Simulation summary

When neutral hafnium on the vanadium site (next to 3 Se and 3 Te) in Hf3V2Se9Te (No. 156) (supercell of 45 atoms) is calculated with rVV10 (remark: doubtful), the density of states within about 0.4 eV of the Fermi level is 0.391 states/eV per atom, the spin polarisation near the Fermi level is 61.68 % and the net spin moment of the cell is 5.732 μB. When cadmium substituting for scandium in Sc3TiN4 (No. 221) (dopant: Cd, 16.7%) is calculated with r²SCAN+rVV10, the density of states within about 0.4 eV of the Fermi level is 0.169 states/eV per atom. When a neutral native tantalum interstitial in Ta2Nb2MoP5 (No. 187) (relative to the pure elements, supercell of 30 atoms) is calculated with SevenNet-l3i5 (machine-learned potential), the formation energy is 6.09 eV. When RaAg2SnS4 (No. 23) is calculated with SCAN+rVV10 (remark: doubtful: it includes the strain energy of another functional's geometry), the formation energy is -0.91 eV/atom. We ran r2SCAN on a (11-20)-oriented surface of Hf3NbN4 (No. 166) (4.7 Å thick film) and found that its work function is 3.65 eV. When a (110)-oriented surface of zinc-blende BP (4.8 Å thick film) is calculated with r2SCAN (remark: doubtful), the work function is 5.98 eV. When Ca3STe2 (P63/mmc) is calculated with HSE06, the formation energy is -1.91 eV/atom. When a (110)-oriented surface of AgAsO3 (No. 12) (12.2 Å thick film) is calculated with LDA, the computed band gap is 0.45 eV. We ran r2SCAN on MnFe3Ni8 (No. 5) and found that its density of states within about 0.4 eV of the Fermi level is 0.638 states/eV per atom, its spin polarisation near the Fermi level is -55.47 % and its largest spin moment on one atom is 3.625 μB. When a neutral vacant tin site (site 1 of 2) in SnSi5 (No. 156) (Sn-rich limit, 36-atom supercell) is calculated with MACE-MPA-0 (machine-learned potential), the formation energy is 1.08 eV. We ran HISS on a neutral vacant indium site in a sheet of ordered In0.25Ga0.75Se (supercell of 32 atoms) (remark: doubtful) and found that its ionization energy is 6.42 eV. We ran r2SCAN on SrPb2O2Cl2 (No. 12) and found that its computed band gap is 2.80 eV. When a (001)-oriented surface of Ca2FeN2 (No. 12) (5.6 Å thick film) is calculated with r2SCAN (remark: not the ground state; doubtful), the ionization energy is 2.07 eV. We ran PBEsol on a (10-11)-oriented slab of Rb2HfCl6 (~12 Å thick ({111} of the parent cubic lattice), outermost Rb replaced by Tl) and found that its ionization energy is 7.42 eV. When Pt5Sn (No. 12) is calculated with PBEsol, the volume is 15.7 Å³/atom. We ran LC-ωPBE on antimony substituting for tellurium (next to 2 Cd and 2 Zn) in CdZn3STe3 (No. 25) (1/12 substitution) (remark: doubtful) and found that its computed widest gap near the Fermi level is 4.711 eV and its net spin moment of the cell is 1 μB. We ran HSE06 on silver substituting for indium in ZrIn6 (No. 225) (1/24 substitution) and found that its density of states within about 0.4 eV of the Fermi level is 0.443 states/eV per atom. We ran r2SCAN on the (11-20) surface of ScInAl2N4 (P3m1) (6.6 Å film) and found that its electron affinity is 3.08 eV. We ran vdW-DF-cx on a neutral Mo vacancy in NbW6Mo (P4/mmm) (32-atom cell, from the pure elements) (remark: doubtful: it includes the strain energy of another functional's geometry) and found that its formation energy is 4.17 eV. When a (110)-oriented surface of Hf2ZnIn (No. 123) (8.5 Å thick film) is calculated with r2SCAN, the surface energy is 1.56 J/m2. When a scandium substitutional in bcc V (1/32 substitution) is calculated with BEEF-vdW, the density of states within about 0.4 eV of the Fermi level is 1.679 states/eV per atom. We ran r2SCAN on a neutral vacant yttrium site in Y2Ir3Ga (No. 194) (supercell of 36 atoms) and found that its density of states within about 0.4 eV of the Fermi level is 0.678 states/eV per atom. When a (11-20)-oriented surface of NaGaSi (No. 194) (8.2 Å thick film) is calculated with HSE06, the computed smallest direct gap is 0.763 eV. We ran vdW-DF on Sc3Mn2CuPb3 (No. 38) and found that its density of states within about 0.4 eV of the Fermi level is 0.815 states/eV per atom, its spin polarisation near the Fermi level is -41.11 % and its largest spin moment on one atom is 3.493 μB.